Simulation summary

SOGGA11-X predicts that Ta2ScLaO8 (space group P2) has a calculated band-gap energy of 7.86 eV.